First-principles data

## R-3c Ba3W2O9(01-12) on Pn-3m Cu2O(110)
r2SCAN+rVV10 with HSE06 band edges results
barrier height for holes going from Ba3W2O9 to Cu2O: -2.75 eV
barrier height for electrons going from Cu2O to Ba3W2O9: 0.220 eV